{"compound": "slab model of the tetragonal ZrO₂ (110) surface (P42/nmc, free-standing, 6 cation layers)", "system": "indices for (a, b, c) = (3.6, 3.6, 5.2) Å, substitutional NH on O sites, 2 per 26 Å² on each side", "method": "one-shot HSE06 on r²SCAN+rVV10 orbitals and geometries", "remark": "not checked against measurements; it may have no barrier to the lower form; only metastable", "surface energy per unit area (mean of both faces, relative to the crystal and free NH3 and H2O at 0 K) [J/m^2]": 2.79, "E_rel w.r.t. bulk monoclinic P21/c, NH₃(g) and H₂O(g) at 0 K [meV per cation]": 863.2, "substitution energy relative to the clean slab, per O replaced by NH, with NH₃ as reactant and H₂O as by-product (negative if exothermic) [eV]": 0.826}
{"compound": "tantalum disilicide", "space_group": "P6₄22, No. 181", "system": "(101̄1) surface plane, outer planes as cut: Ta/TaSi/Si/Si at depths of 0.0/0.6/1.1/1.7 Å", "method": "rev-vdW-DF2", "remark": "not checked against measurements", "surface energy per unit area (at mid-range chemical potentials) [J/m^2]": 3.08, "surface energy per unit area (Si-poor limit) [J/m^2]": 3.02, "surface energy per unit area (Si-rich limit) [J/m^2]": 3.14}
{"compound": "cobalt disilicide", "system": "(113) surface plane, fluorite-type, no reconstruction, stoichiometric stepped surface with (111) terraces ending in a full Si-Co-Si layer, edge termination ranked second in stability by PBEsol at the midpoint of the chemical potential range, minimum coordination number 5 (on Si)", "method": "LDA on rescaled PBEsol geometries", "remark": "not checked against measurements", "surface energy per unit area [J/m^2]": 2.48}
{"compound": "freestanding Hf₀.₅Zr₀.₅O₂ membrane with (001) faces and 8 cation layers, derived from the monoclinic P21/c polymorph", "system": "clean slab, Hf planes alternating with Zr planes, in-plane lattice optimized, areas referred to the as-cut slab", "method": "r²SCAN+rVV10", "remark": "not checked against measurements", "surface energy per unit area (mean of both faces) [J/m^2]": 1.78, "E_rel (reference: bulk monoclinic P21/c) [meV per cation]": 369.7, "relative energy of the parent bulk polymorph, referenced to bulk monoclinic P21/c [meV per cation]": 0.4, "magnitude of the vacuum potential step across the slab [eV]": 0.18}
{"compound": "free-standing HfO₂ slab (parent phase: non-polar orthorhombic Pbcn, orientation: (001), cation layers: 6)", "system": "orientation given for a 4.9 × 5.7 × 5.2 Å bulk cell, each surface carrying 2 adsorbed H₂O per 28 Å²", "method": "r²SCAN on r²SCAN+rVV10 geometries", "remark": "the same calculation in r2SCAN+rVV10 missed its lab check", "surface energy per unit area (mean of both faces, relative to the crystal and free H2O at 0 K) [J/m^2]": -0.25, "total-energy change on adsorption per H₂O added to the pristine slab (negative if stabilizing) [eV]": -1.784}
{"compound": "hafnium monosilicide", "space_group": "Pnma, No. 62", "system": "(001) surface plane, outer planes as cut: Si/Hf/Hf/Si at depths of 0.0/0.1/1.4/1.5 Å, axes: 6.9 × 3.8 × 5.2 Å", "method": "rev-vdW-DF2", "remark": "not checked against measurements", "surface energy per unit area [J/m^2]": 2.54}
{"compound": "iridium", "space_group": "Fm3̄m, No. 225", "system": "(775) surface plane, vicinal to (111), no surface reconstruction", "method": "r²SCAN+rVV10 on rescaled PBEsol geometries", "remark": "not checked against measurements", "surface energy per unit area [J/m^2]": 3.10}
{"compound": "unsupported (010) thin film of brookite-phase TiO₂ with 4 cation layers", "system": "bare slab, Miller indices for a 9.2 × 5.4 × 5.1 Å cell", "method": "one-shot HSE06 on r²SCAN+rVV10 orbitals and geometries", "remark": "not checked against measurements", "surface energy per unit area (mean of both faces) [J/m^2]": 0.90}
{"compound": "free-standing (100) nanosheet of β-Ga₂O₃ (C2/m) containing 3 layers of cations", "system": "bare slab, Miller indices for a 12.2 × 3.0 × 5.8 Å cell", "method": "one-shot HSE06 on r²SCAN+rVV10 orbitals and geometries", "remark": "not checked against measurements", "surface energy per unit area (mean of both faces) [J/m^2]": 0.78, "energy relative to the bulk β (C2/m) phase [meV per cation]": 287.0}
{"compound": "unsupported w-ZnO(101̄0) film (P6_3mc, 6 cation layers)", "system": "(2×1) surface cell, 1 extra O in peroxide form per face per 34 Å²", "method": "PBEsol on r²SCAN+rVV10 geometries", "remark": "not checked against measurements", "surface energy per unit area (mean of both faces, relative to the crystal and free O2 at 0 K) [J/m^2]": 1.44, "energy relative to bulk wurtzite (P63mc) and isolated O₂ at 0 K [meV per cation]": 251.6, "energy change on O₂ uptake by the bare film to form peroxide, per oxygen atom added (negative if favored) [eV]": 0.923, "magnitude of the vacuum potential step across the slab [eV]": 0.00}
{"compound": "molybdenum", "space_group": "Im3̄m, No. 229", "system": "(100) surface plane, without surface reconstruction", "method": "r²SCAN+rVV10 on rescaled PBEsol geometries", "remark": "not checked against measurements", "surface energy per unit area [J/m^2]": 3.85, "measured": "Mo (Im-3m): mean surface energy = 1.96 J/m² (at melting point)"}
{"compound": "free-standing (01-11) film of 4 cation layers cut from hexagonal (P-3m1) La2O3", "system": "bare slab, Miller indices for a 3.9 × 3.9 × 6.1 Å cell", "method": "one-shot HSE06 on r²SCAN+rVV10 orbitals and geometries", "remark": "not checked against measurements", "surface energy per unit area (mean of both faces) [J/m^2]": 0.67, "energy relative to the bulk hexagonal (P-3m1) phase [meV per cation]": 285.9}